When NbPd2 [C2/m] is calculated with revTPSS, the density of electronic states g(E) within roughly 0.4 eV on either side of the Fermi level is 0.641 states/eV per atom.